Relaxed structures from a DFT study of interstitial H near the interface of SiO2 on the polar faces of 4H-SiC (model 3)

They can include metastable forms and reference structures, such as a clean host or a free molecule. Learned potentials proposed many of the starting structures, and made any amorphous part.

A periodic cell (C91H9O62Si119, charge +1), relaxed in r2SCAN:
281
Lattice="11.0972 0 0 -0.4268 11.089 0 -0.2774 0.1456 26.3739" pbc="T T T"
C 4.12 4.501 0.598
C 3.271 7.489 0.58
C 0.036 0.057 0.737
C 8.029 0.793 0.66
C 5.025 1.531 0.69
C 1.956 2.188 0.742
C 10.127 3.017 0.719
C 7.131 3.769 0.669
C 1.152 5.225 0.735
C 5.505 9.65 0.667
C 9.293 5.97 0.781
C 6.308 6.713 0.75
C 0.329 8.176 0.778
C 8.506 8.987 0.807
C 2.413 10.415 0.831
Si 3.712 2.758 1.222
Si 2.863 5.744 1.25
Si 9.768 1.266 1.257
Si 6.735 2.032 1.294
Si 0.724 3.502 1.321
Si 8.844 4.246 1.306
Si 5.845 4.986 1.291
Si -0.109 6.46 1.35
Si 8.025 7.208 1.326
Si 5.008 7.945 1.285
Si 4.187 10.889 1.267
Si 2.026 8.662 1.357
Si 10.225 9.45 1.388
Si 7.17 10.189 1.353
Si 1.622 0.547 1.606
C 9.726 1.278 3.189
C 6.724 2.025 3.19
C 3.718 2.766 3.16
C 0.745 3.501 3.223
C 8.85 4.239 3.206
C 5.854 4.985 3.19
C 2.88 5.734 3.173
C -0.102 6.462 3.24
C 8.013 7.218 3.218
C 5.006 7.943 3.192
C 7.163 10.166 3.23
C 4.166 10.893 3.189
C 2.036 8.67 3.251
C 10.174 9.428 3.271
C 1.612 0.546 3.4
Si 6.299 0.301 3.834
Si 8.436 2.51 3.822
Si 5.435 3.258 3.808
Si 2.455 4.006 3.816
Si 10.559 4.738 3.843
Si 7.573 5.478 3.823
Si 4.578 6.218 3.82
Si 6.723 8.436 3.83
Si 3.741 9.174 3.844
Si 3.341 1.051 3.872
Si 0.307 1.792 3.889
Si 1.604 6.95 3.85
Si 9.721 7.7 3.862
Si 0.764 9.89 3.928
Si 8.877 10.654 3.857
C 6.302 0.295 5.734
C 8.435 2.511 5.728
C 5.441 3.258 5.715
C 2.458 4.011 5.743
C 10.567 4.739 5.745
C 7.573 5.477 5.727
C 4.575 6.22 5.74
C 6.725 8.43 5.73
C 3.74 9.178 5.747
C 3.328 1.05 5.765
C 0.318 1.784 5.773
C 1.598 6.963 5.757
C 9.716 7.696 5.76
C 0.759 9.905 5.808
C 8.87 10.646 5.755
Si 6.724 2.022 6.343
Si 8.857 4.24 6.347
Si 5.865 4.981 6.343
Si 2.862 5.743 6.336
Si 5.022 7.947 6.348
Si 1.611 0.555 6.393
Si 9.71 1.281 6.372
Si 3.744 2.775 6.363
Si 0.746 3.506 6.361
Si -0.109 6.464 6.368
Si 8.006 7.201 6.357
Si 2.041 8.682 6.391
Si 10.144 9.415 6.402
Si 7.16 10.151 6.359
Si 4.174 10.9 6.373
C 6.724 2.016 8.23
C 3.736 2.767 8.249
C 8.872 4.242 8.234
C 5.87 4.984 8.234
C 8.017 7.202 8.246
C 5.053 7.952 8.242
C 1.606 0.551 8.292
C 9.716 1.266 8.252
C 0.746 3.471 8.257
C 2.913 5.711 8.279
C -0.097 6.467 8.267
C 2.044 8.68 8.287
C 10.155 9.409 8.298
C 7.171 10.142 8.252
C 4.169 10.891 8.261
Si 7.161 3.746 8.838
Si 10.992 0.05 8.933
Si 8.011 0.779 8.864
Si 5.011 1.532 8.874
Si 2.047 2.267 8.925
Si 10.124 2.978 8.878
Si 4.195 4.452 8.907
Si 1.031 5.152 8.914
Si 9.283 5.975 8.883
Si 6.324 6.708 8.874
Si 3.388 7.574 8.919
Si 8.451 8.913 8.923
Si 5.469 9.679 8.887
Si 2.462 10.416 8.918
Si 0.336 8.191 8.952
H 2.483 6.073 9.239
C 8.004 0.767 10.737
C 7.162 3.752 10.701
C 6.321 6.712 10.749
C -0.112 0.061 10.843
C 4.996 1.534 10.758
C 2.046 2.285 10.829
C 10.147 2.987 10.755
C 4.148 4.487 10.789
C 1.169 5.232 10.803
C 9.317 5.98 10.767
C 3.307 7.438 10.82
C 8.459 8.902 10.836
C 5.448 9.65 10.77
C 2.457 10.406 10.811
C 0.341 8.204 10.867
Si 6.724 2.018 11.293
Si 8.879 4.242 11.32
Si 5.882 4.984 11.321
Si 1.606 0.556 11.449
Si 9.666 1.286 11.437
Si 0.736 3.5 11.426
Si 8.026 7.159 11.448
Si 5.037 7.921 11.404
Si 7.16 10.137 11.398
Si 4.174 10.891 11.4
Si 3.762 2.772 11.481
Si 2.878 5.696 11.498
Si -0.093 6.479 11.476
Si 2.05 8.702 11.502
Si 10.151 9.436 11.525
C 6.717 1.999 13.101
C 8.906 4.254 13.138
C 5.859 4.988 13.133
C 1.608 0.591 13.328
C 0.709 3.519 13.297
C 5.03 7.883 13.271
C 7.142 10.111 13.269
C 4.193 10.885 13.279
C 9.614 1.299 13.359
C 2.865 5.68 13.436
C -0.06 6.487 13.389
C 8.03 7.111 13.372
C 2.084 8.725 13.429
C 3.793 2.783 13.454
C 10.158 9.461 13.485
Si 6.326 0.335 13.784
Si 3.363 1.025 13.929
Si 0.24 1.795 13.855
Si 8.285 2.654 13.871
Si 5.651 3.301 13.903
Si 10.511 4.759 13.899
Si 7.539 5.266 13.896
Si 4.637 6.142 13.876
Si 6.743 8.354 13.859
Si 1.652 7.002 14.046
Si 9.717 7.685 14.028
Si 3.857 9.165 13.974
Si 8.779 10.661 14.012
Si 2.388 3.913 14.053
Si 0.809 9.996 14.079
C 7.167 3.73 15.119
O 6.448 0.555 15.397
O 3.427 0.846 15.548
O 0.091 1.873 15.464
O 10.199 4.821 15.523
O 4.847 5.937 15.483
H 9.708 7.651 15.509
O 6.699 8.248 15.481
O 4.226 9.148 15.602
O 8.456 10.676 15.642
O 2.05 3.64 15.68
O 1.788 7.204 15.675
O 1.02 10.246 15.72
H 7.173 3.724 16.205
Si 1.014 2.651 16.536
Si 5.544 8.745 16.509
Si 7.109 11.103 16.468
Si 2.405 0.168 16.608
Si 10.504 4.885 17.113
Si 4.704 6.04 17.086
Si 1.864 6.758 17.235
O 1.708 1.448 17.345
O 6.297 9.95 17.289
O 7.912 1.204 17.469
O 0.006 3.436 17.523
O 0.577 5.887 17.482
O 3.167 5.856 17.491
O 5.196 7.531 17.515
O 5.513 4.858 17.803
O 2.734 10.529 17.818
O 9.314 5.491 18.031
O 1.835 7.853 18.42
Si 7.607 1.667 18.968
O 7.043 3.179 19.011
Si 5.729 4.098 19.214
O 10.513 7.645 19.421
Si 2.589 10.53 19.435
Si 9.626 6.27 19.452
O 4.471 3.169 19.631
O 6.537 0.676 19.693
Si 0.913 8.219 19.719
O 9.004 1.609 19.784
O 1.161 9.83 19.834
O 3.84 9.614 19.925
O 8.179 6.68 20.02
O 3.071 0.937 20.067
O 5.985 5.215 20.351
O 10.424 5.17 20.355
O 5.881 7.869 20.51
Si 3.854 2.177 20.767
Si 6.773 6.554 20.795
Si 4.782 8.931 21.048
O 1.362 7.62 21.167
Si 6.287 0.596 21.307
Si 9.059 1.692 21.391
O 5.036 1.542 21.679
O 2.928 3.045 21.761
O 9.411 3.19 21.836
Si 10.358 4.493 21.821
O 5.588 10.155 21.763
O 10.138 0.663 22.001
O 7.614 1.227 21.989
O 2.797 5.695 22.093
O 3.819 8.125 22.055
Si 2.471 7.272 22.295
O 0.695 4.136 22.446
O 7.107 6.394 22.377
Si 2.296 4.25 22.624
O 9.649 5.568 22.776
O 8.738 9.64 23.249
Si 8.261 6.003 23.428
Si 9.505 11.058 23.436
O 2.014 7.593 23.857
O -0.123 11.014 24.108
O 2.703 4.191 24.21
O 8.672 7.282 24.311
Si 8.06 8.744 24.414
O 9.038 0.832 24.465
O 7.774 4.92 24.5
O 6.453 8.62 24.522
O 5.279 4.133 24.604
O 7.149 2.436 24.658
O 3.958 9.118 24.682
O 5.96 11.109 24.66
O 4.084 6.411 24.757
Si 3.168 7.735 25.038
Si 3.917 4.827 25.098
Si 7.596 0.995 25.177
Si 6.76 3.883 25.185
Si 5.385 9.679 25.18
Si 0.824 0.394 25.551
O 1.363 1.969 25.698
O 8.544 9.443 25.785
O 1.748 10.551 25.781
H 4.754 1.661 25.964
H 9.885 3.187 25.994
H 0.822 5.363 26.009
H 6.048 6.857 26.029
H 9.048 6.13 26.066
H 0.049 8.33 26.054

A periodic cell (C91H9O62Si119, charge +1), relaxed in r2SCAN:
281
Lattice="11.0972 0 0 -0.4268 11.089 0 -0.2774 0.1456 26.3739" pbc="T T T"
C 4.12 4.501 0.593
C 3.269 7.49 0.58
C 0.034 0.057 0.737
C 8.028 0.793 0.66
C 5.026 1.531 0.687
C 1.955 2.189 0.74
C 10.125 3.017 0.717
C 7.132 3.769 0.666
C 1.151 5.226 0.732
C 6.308 6.713 0.748
C 5.504 9.65 0.665
C 9.293 5.971 0.782
C 0.329 8.178 0.779
C 8.505 8.987 0.808
C 2.412 10.415 0.831
Si 3.712 2.757 1.218
Si 2.863 5.744 1.249
Si 9.768 1.267 1.258
Si 6.735 2.032 1.294
Si 0.722 3.502 1.32
Si 8.845 4.247 1.307
Si 5.846 4.985 1.289
Si 8.025 7.208 1.328
Si 5.008 7.946 1.285
Si 4.186 10.889 1.266
Si -0.109 6.461 1.351
Si 2.025 8.662 1.359
Si 10.224 9.451 1.389
Si 7.169 10.189 1.354
Si 1.621 0.549 1.606
C 9.726 1.28 3.19
C 6.723 2.026 3.189
C 3.719 2.765 3.155
C 0.743 3.502 3.219
C 8.851 4.24 3.207
C 5.855 4.984 3.185
C 2.881 5.733 3.168
C -0.101 6.463 3.241
C 8.013 7.219 3.219
C 5.006 7.945 3.187
C 7.162 10.167 3.23
C 4.166 10.893 3.188
C 2.035 8.67 3.251
C 10.172 9.429 3.272
C 1.611 0.548 3.399
Si 6.298 0.302 3.834
Si 8.436 2.512 3.823
Si 5.433 3.26 3.805
Si 2.455 4.004 3.811
Si 10.561 4.739 3.846
Si 7.572 5.478 3.823
Si 4.58 6.219 3.815
Si 6.721 8.436 3.831
Si 3.74 9.174 3.842
Si 3.341 1.052 3.87
Si 0.307 1.797 3.892
Si 1.606 6.947 3.854
Si 9.722 7.699 3.864
Si 0.762 9.891 3.927
Si 8.876 10.656 3.857
C 6.299 0.298 5.734
C 8.434 2.514 5.73
C 5.439 3.259 5.714
C 2.458 4.002 5.724
C 10.569 4.741 5.748
C 7.574 5.478 5.729
C 4.584 6.22 5.721
C 6.722 8.432 5.731
C 3.737 9.178 5.745
C 3.326 1.049 5.764
C 0.318 1.79 5.779
C 1.607 6.953 5.754
C 9.717 7.697 5.762
C 0.756 9.906 5.806
C 8.868 10.65 5.757
Si 6.721 2.025 6.34
Si 8.86 4.245 6.347
Si 5.862 4.987 6.339
Si 5.016 7.942 6.347
Si 1.609 0.556 6.392
Si 9.711 1.287 6.373
Si 3.739 2.776 6.357
Si 0.754 3.515 6.373
Si 2.883 5.721 6.354
Si -0.1 6.466 6.375
Si 8.005 7.203 6.356
Si 2.035 8.676 6.383
Si 10.14 9.417 6.4
Si 7.156 10.153 6.357
Si 4.17 10.899 6.369
C 6.718 2.022 8.231
C 3.729 2.775 8.25
C 8.867 4.249 8.238
C 5.856 4.99 8.239
C 8.011 7.205 8.249
C 5.013 7.943 8.246
C 1.604 0.554 8.296
C 9.716 1.28 8.255
C 0.759 3.513 8.272
C 2.877 5.728 8.261
C -0.094 6.475 8.277
C 2.025 8.685 8.282
C 10.145 9.419 8.3
C 7.16 10.144 8.253
C 4.161 10.896 8.261
Si 7.151 3.755 8.832
Si 3.299 7.459 8.838
Si 10.988 0.057 8.926
Si 8.009 0.787 8.857
Si 5.002 1.541 8.867
Si 2.037 2.281 8.914
Si 10.141 3.003 8.87
Si 4.144 4.489 8.878
Si 1.172 5.237 8.899
Si 9.293 5.979 8.877
Si 6.307 6.718 8.859
Si 0.326 8.194 8.936
Si 8.443 8.918 8.915
Si 5.45 9.67 8.868
Si 2.458 10.404 8.908
C 8.005 0.779 10.735
C 7.151 3.759 10.701
C -0.114 0.059 10.843
C 4.99 1.54 10.757
C 2.041 2.277 10.831
C 10.136 2.988 10.755
C 4.124 4.493 10.796
C 1.139 5.225 10.812
C 9.307 5.983 10.769
H 4.016 6.562 10.782
C 6.307 6.728 10.752
C 3.336 7.444 10.78
C 8.46 8.905 10.837
C 5.461 9.689 10.762
C 2.465 10.38 10.814
C 0.35 8.196 10.869
Si 6.719 2.024 11.29
Si 8.871 4.245 11.317
Si 5.876 4.984 11.324
Si 1.603 0.546 11.447
Si 9.665 1.29 11.432
Si 0.717 3.486 11.422
Si 8.026 7.162 11.446
Si 5.104 8.006 11.42
Si 7.175 10.156 11.395
Si 4.172 10.903 11.4
Si 3.754 2.764 11.481
Si -0.109 6.475 11.477
Si 2.031 8.699 11.528
Si 10.152 9.436 11.523
Si 2.771 5.57 11.559
C 6.711 2.001 13.1
C 8.899 4.255 13.139
C 5.851 4.989 13.135
C 1.605 0.584 13.329
C 0.702 3.512 13.303
C 5.024 7.893 13.269
C 7.14 10.114 13.269
C 4.189 10.887 13.282
C 9.609 1.299 13.358
C -0.07 6.485 13.396
C 8.023 7.113 13.374
C 2.085 8.712 13.437
C 3.787 2.781 13.462
C 2.851 5.67 13.459
C 10.154 9.459 13.488
Si 6.324 0.338 13.785
Si 3.357 1.022 13.934
Si 0.233 1.788 13.856
Si 8.28 2.654 13.87
Si 5.646 3.3 13.908
Si 10.503 4.754 13.904
Si 7.534 5.266 13.898
Si 4.634 6.142 13.873
Si 6.746 8.361 13.865
Si 9.71 7.685 14.034
Si 3.855 9.172 13.982
Si 8.777 10.663 14.014
Si 2.375 3.891 14.075
Si 1.633 6.996 14.062
Si 0.801 9.994 14.083
C 7.16 3.73 15.121
O 6.446 0.557 15.398
O 0.083 1.854 15.466
O 10.195 4.817 15.528
O 4.84 5.956 15.48
H 9.697 7.651 15.515
O 6.692 8.252 15.484
O 3.417 0.843 15.553
O 4.22 9.148 15.607
O 8.453 10.675 15.643
O 2.037 3.623 15.697
O 1.772 7.2 15.687
O 1.02 10.233 15.722
H 7.168 3.722 16.206
Si 0.995 2.632 16.548
Si 5.54 8.749 16.516
Si 7.107 11.107 16.471
Si 2.4 0.159 16.614
Si 10.496 4.875 17.12
Si 4.704 6.044 17.087
Si 1.859 6.748 17.247
O 6.293 9.955 17.292
O 1.692 1.431 17.353
O 7.913 1.208 17.47
O -0.02 3.417 17.527
O 0.584 5.858 17.494
O 3.169 5.855 17.49
O 5.195 7.534 17.52
O 5.515 4.858 17.793
O 2.735 10.521 17.818
O 9.31 5.496 18.03
O 1.828 7.845 18.427
Si 7.608 1.671 18.971
O 7.044 3.183 19.007
Si 5.728 4.099 19.209
O 10.508 7.645 19.422
Si 2.589 10.527 19.437
Si 9.622 6.269 19.456
O 4.47 3.167 19.619
O 6.537 0.68 19.692
Si 0.907 8.218 19.727
O 9.005 1.614 19.785
O 1.159 9.829 19.833
O 3.84 9.611 19.924
O 8.175 6.677 20.022
O 3.071 0.936 20.061
O 5.977 5.219 20.343
O 10.423 5.166 20.35
O 5.88 7.87 20.516
Si 3.852 2.18 20.761
Si 6.769 6.552 20.799
Si 4.78 8.932 21.053
O 1.355 7.622 21.174
Si 6.285 0.6 21.307
Si 9.059 1.694 21.395
O 5.033 1.547 21.674
O 2.925 3.051 21.748
O 9.411 3.192 21.839
Si 10.359 4.495 21.821
O 5.584 10.16 21.762
O 10.135 0.661 22.001
O 7.611 1.233 21.987
O 2.794 5.698 22.091
O 3.813 8.128 22.055
Si 2.466 7.274 22.301
O 0.696 4.138 22.445
O 7.102 6.381 22.378
Si 2.298 4.252 22.622
O 9.651 5.579 22.766
O 8.735 9.639 23.249
Si 8.262 6 23.429
Si 9.502 11.056 23.439
O 2.008 7.596 23.86
O -0.126 11.013 24.108
O 2.711 4.187 24.204
O 8.666 7.28 24.31
Si 8.055 8.743 24.414
O 9.034 0.835 24.461
O 7.79 4.905 24.493
O 6.448 8.618 24.516
O 5.288 4.148 24.598
O 7.137 2.431 24.656
O 3.955 9.119 24.68
O 5.96 11.106 24.656
O 4.078 6.414 24.752
Si 3.164 7.738 25.042
Si 3.92 4.829 25.096
Si 7.593 0.994 25.178
Si 6.764 3.882 25.184
Si 5.383 9.678 25.18
Si 0.822 0.394 25.552
O 1.361 1.969 25.694
O 8.538 9.443 25.784
O 1.745 10.55 25.781
H 4.757 1.659 25.961
H 9.88 3.187 25.992
H 0.819 5.365 26.007
H 6.049 6.858 26.027
H 9.05 6.131 26.067
H 0.051 8.334 26.055

A periodic cell (C91H9O62Si119, charge -1), relaxed in r2SCAN:
281
Lattice="11.0972 0 0 -0.4268 11.089 0 -0.2774 0.1456 26.3739" pbc="T T T"
C 4.128 4.495 0.581
C 3.274 7.485 0.566
C 0.038 0.056 0.718
C 8.032 0.789 0.655
C 5.032 1.525 0.678
C 1.961 2.188 0.717
C 10.129 3.014 0.705
C 7.134 3.762 0.66
C 1.156 5.221 0.712
C 6.308 6.706 0.726
C 5.509 9.644 0.654
C 9.297 5.965 0.764
C 0.332 8.174 0.758
C 8.508 8.986 0.794
C 2.416 10.412 0.812
Si 3.717 2.752 1.216
Si 2.868 5.735 1.24
Si 9.774 1.266 1.259
Si 6.738 2.026 1.3
Si 0.728 3.499 1.312
Si 8.85 4.242 1.306
Si 5.851 4.981 1.29
Si -0.105 6.456 1.341
Si 8.024 7.202 1.31
Si 5.013 7.939 1.283
Si 4.189 10.885 1.266
Si 2.027 8.66 1.35
Si 10.229 9.447 1.382
Si 7.173 10.183 1.356
Si 1.628 0.552 1.589
C 3.725 2.76 3.144
C 2.892 5.723 3.139
C 9.731 1.278 3.178
C 6.729 2.019 3.185
C 0.751 3.498 3.202
C 8.853 4.235 3.194
C 5.86 4.978 3.176
C -0.098 6.457 3.216
C 8.007 7.213 3.187
C 5.01 7.937 3.174
C 2.041 8.666 3.228
C 10.175 9.427 3.25
C 7.163 10.161 3.22
C 4.17 10.888 3.176
C 1.618 0.555 3.37
Si 6.301 0.294 3.84
Si 8.442 2.508 3.827
Si 5.438 3.254 3.808
Si 2.46 4.001 3.81
Si 10.567 4.734 3.844
Si 7.579 5.476 3.821
Si 4.583 6.213 3.815
Si 1.618 6.935 3.835
Si 9.715 7.692 3.842
Si 6.723 8.429 3.833
Si 3.744 9.167 3.846
Si 3.344 1.047 3.869
Si 0.314 1.795 3.89
Si 0.77 9.898 3.909
Si 8.879 10.653 3.86
C 6.301 0.29 5.733
C 8.439 2.509 5.727
C 5.444 3.253 5.71
C 2.466 3.994 5.718
C 10.575 4.741 5.722
C 7.578 5.471 5.72
C 4.592 6.211 5.715
C 1.64 6.92 5.699
C 9.681 7.682 5.704
C 6.717 8.424 5.729
C 3.735 9.168 5.726
C 8.872 10.642 5.737
C 3.333 1.044 5.758
C 0.322 1.791 5.772
C 0.772 9.943 5.755
Si 6.728 2.017 6.342
Si 8.877 4.247 6.344
Si 5.87 4.982 6.34
Si 8.008 7.198 6.35
Si 1.611 0.553 6.387
Si 9.717 1.27 6.371
Si 3.742 2.769 6.36
Si 0.752 3.522 6.371
Si 2.889 5.718 6.356
Si -0.081 6.518 6.36
Si 5.004 7.94 6.358
Si 1.984 8.651 6.38
Si 10.188 9.37 6.383
Si 7.169 10.144 6.358
Si 4.166 10.878 6.371
C 6.723 2.014 8.23
C 3.735 2.769 8.248
C 8.868 4.242 8.236
C 5.864 4.983 8.233
Si 0.331 8.172 8.156
C 1.605 0.541 8.298
C 9.719 1.279 8.258
C 0.766 3.501 8.271
C 2.88 5.724 8.265
C -0.108 6.379 8.256
C 8.024 7.2 8.251
C 5.017 7.927 8.258
C 2.108 8.688 8.279
C 10.099 9.461 8.284
C 7.155 10.136 8.257
C 4.163 10.89 8.262
Si 7.158 3.748 8.83
Si 8.013 0.775 8.859
Si 5.005 1.531 8.864
Si 2.039 2.271 8.913
Si 10.148 3.002 8.869
Si 4.151 4.489 8.883
Si 1.175 5.229 8.917
Si 9.306 5.969 8.885
Si 6.315 6.713 8.864
Si 3.308 7.442 8.926
Si 8.451 8.918 8.925
Si 5.444 9.654 8.879
Si 2.46 10.388 8.92
Si 10.558 11.135 8.936
H 0.326 8.308 10.072
C 8.004 0.769 10.741
C 7.162 3.755 10.703
C 4.995 1.534 10.758
C 2.043 2.285 10.834
C 10.148 2.994 10.76
C 4.145 4.49 10.786
C 1.175 5.246 10.832
C 9.321 5.988 10.784
C 6.319 6.715 10.754
C 5.444 9.65 10.776
C 2.451 10.402 10.83
C -0.114 0.06 10.866
C 3.295 7.436 10.854
C 8.46 8.906 10.858
C 0.335 8.223 11.158
Si 6.722 2.021 11.285
Si 8.881 4.248 11.317
Si 5.875 4.986 11.31
Si 9.667 1.295 11.434
Si 0.739 3.515 11.42
Si 8.025 7.161 11.449
Si 5.025 7.92 11.401
Si 7.154 10.139 11.398
Si 4.171 10.89 11.396
Si 1.605 0.556 11.454
Si 3.759 2.778 11.466
Si 2.872 5.704 11.485
Si -0.092 6.457 11.529
Si 2.08 8.709 11.571
Si 10.123 9.463 11.607
C 6.715 2.002 13.101
C 8.905 4.258 13.146
C 5.856 4.991 13.133
C 1.606 0.589 13.346
C 0.709 3.517 13.311
C 5.032 7.889 13.286
C 7.14 10.119 13.285
C 4.19 10.887 13.287
C 9.612 1.307 13.373
C 8.027 7.114 13.389
C 3.791 2.784 13.458
C 2.868 5.679 13.457
C -0.065 6.473 13.454
C 2.101 8.731 13.498
C 10.138 9.477 13.562
Si 6.318 0.34 13.782
Si 3.362 1.028 13.928
Si 0.241 1.796 13.862
Si 8.281 2.659 13.87
Si 5.645 3.304 13.897
Si 10.509 4.747 13.921
Si 7.535 5.269 13.894
Si 4.635 6.145 13.876
Si 6.743 8.36 13.865
Si 3.865 9.17 13.999
Si 8.768 10.679 14.042
Si 2.39 3.918 14.054
Si 1.657 6.994 14.072
Si 9.708 7.681 14.065
Si 0.807 10 14.111
C 7.158 3.731 15.121
O 6.415 0.56 15.404
O 0.103 1.864 15.481
O 4.852 5.949 15.494
H 9.677 7.634 15.549
O 6.714 8.268 15.497
O 3.431 0.852 15.556
O 10.195 4.784 15.555
O 4.238 9.155 15.632
O 2.054 3.646 15.697
O 1.794 7.19 15.712
O 8.436 10.718 15.676
O 1.015 10.255 15.759
H 7.165 3.723 16.206
Si 1.026 2.65 16.543
Si 5.558 8.752 16.522
Si 7.077 11.128 16.475
Si 2.414 0.178 16.615
Si 10.515 4.865 17.131
Si 4.716 6.048 17.089
Si 1.872 6.742 17.259
O 6.293 9.965 17.314
O 1.727 1.457 17.366
O 7.855 1.242 17.478
O 0.586 5.869 17.524
O 3.187 5.862 17.531
O 5.22 7.532 17.533
O 0.022 3.421 17.553
O 5.524 4.859 17.809
O 2.746 10.537 17.828
O 9.322 5.478 18.048
O 1.835 7.844 18.443
Si 7.582 1.679 18.985
O 7.04 3.198 19.074
Si 5.718 4.115 19.227
O 10.506 7.649 19.437
Si 2.589 10.53 19.437
Si 9.632 6.263 19.46
O 4.462 3.177 19.638
O 6.51 0.689 19.709
Si 0.909 8.222 19.73
O 8.988 1.596 19.786
O 1.157 9.835 19.837
O 3.835 9.611 19.935
O 8.181 6.662 20.03
O 3.074 0.933 20.081
O 5.95 5.245 20.357
O 10.441 5.172 20.365
O 5.906 7.897 20.522
Si 3.845 2.183 20.773
Si 6.771 6.563 20.803
Si 4.782 8.935 21.057
O 1.353 7.636 21.183
Si 6.271 0.609 21.324
Si 9.051 1.688 21.393
O 5.025 1.562 21.697
O 2.904 3.047 21.752
O 9.406 3.19 21.825
Si 10.356 4.491 21.828
O 5.566 10.169 21.777
O 10.13 0.659 21.994
O 7.604 1.235 21.993
O 3.824 8.103 22.045
O 2.772 5.691 22.083
Si 2.465 7.271 22.304
O 7.1 6.389 22.381
O 0.684 4.127 22.466
Si 2.287 4.248 22.632
O 9.641 5.573 22.768
O 8.736 9.637 23.234
Si 8.256 6 23.435
Si 9.502 11.054 23.436
O 2.011 7.598 23.857
O -0.123 11.013 24.093
O 2.715 4.183 24.204
O 8.668 7.285 24.301
O 9.031 0.836 24.447
Si 8.052 8.747 24.405
O 7.782 4.902 24.488
O 6.446 8.618 24.491
O 7.141 2.428 24.646
O 5.291 4.142 24.581
O 5.965 11.102 24.646
O 4.075 6.406 24.729
O 3.961 9.112 24.663
Si 3.171 7.733 25.045
Si 3.928 4.825 25.098
Si 7.595 0.991 25.182
Si 6.762 3.874 25.188
Si 5.385 9.675 25.178
Si 0.826 0.394 25.543
O 1.365 1.971 25.666
O 8.527 9.456 25.765
O 1.753 10.554 25.757
H 4.764 1.655 25.953
H 9.883 3.184 25.981
H 0.825 5.357 25.987
H 6.037 6.844 26.005
H 0.055 8.333 26.034
H 9.058 6.114 26.05
